We ran r²SCAN+rVV10 on the etch step (*N)2(*NH)SiF + HF(g) + HF(g) → (*N)(*NH)SiF2 + *NH + HF(g) (HF breaking the Si-N back bond (to *N), with a second HF as the proton's relay) on amorphous Si₃N₄ with surface concentrations [F] = 4.3 nm⁻² and [NH] = 4.3 nm⁻² (at the Si that starts bonded to F at 1.59, N at 1.69, N at 1.80 and N at 1.84 Å, whose 1.80 Å bond breaks, 1.16 nm² cell) (remark: one patch of a glass that a learned potential made; one site of one small amorphous model; the surface is metastable, as it has a lower form) and found that its Hirshfeld charge of the reacting Si atom (at the transition state) is 0.57 e.